Calculated properties

When PbSnF2 (P6_3/mmc, #194) is calculated with r2SCAN+rVV10, the mean atomic volume is 25.1 A^3/atom.
We ran r2SCAN meta-GGA on NiGe2Se4 (P2/m, #10) and found that its high-frequency relative permittivity is 9.25.
When Sm2ThAlC (P4/mmm, #123) is calculated with r2SCAN meta-GGA, the ΔHf is -0.36 eV per atom.
We ran r2SCAN meta-GGA on SrLa4Ti4O15 (P-3c1, #165) (remark: without LO-TO splitting) and found that its top zone-centre optical mode is 784 cm⁻¹.
We ran r2SCAN+rVV10 on TlAgTe (Pnma, #62) and found that its εs is 38.1.
When Si2(OH)3F5 (P1, #1) is calculated with r2SCAN+rVV10, the magnetization M is 0.00 μB per atom.
When PbTh2ON (I-4m2) is calculated with the learned potential PET-MAD, at its own relaxed structure and not DFT's, the equilibrium volume predicted by a machine-learned interatomic potential is 21.98 A^3/atom, the MLIP formation energy (MLIP-relaxed structures) is -2.171 eV per atom and the MLIP energy above competing phases (MLIP-relaxed structures) is -47 meV per atom.
We ran r2SCAN meta-GGA on TbSc4S5 (P6_3/mmc, #194) and found that its theoretical density is 4.45 g/cm^3, its formation energy with respect to competing phases is 43 meV per atom and its DOS(EF) is 0.47 per eV per atom.
When CaPdTl (P-62m, #189) is calculated with r2SCAN meta-GGA, the mean atomic volume is 23.1 A^3/atom.
When GaSeBr (P63mc) is calculated with HSE06+D3, the ΔHf is -0.81 eV per atom.
When Li7Zn5Ge3 (P-43m, #215) is calculated with DFT (PBEsol), the mean atomic volume is 14.5 A^3/atom.
We ran r2SCAN+rVV10 on RbGaBr3 (P2_1/c, #14) and found that its theoretical density is 3.76 g/cm^3, its formation energy with respect to competing phases is -21 meV per atom and its atomization energy per atom is 3.05 eV per atom.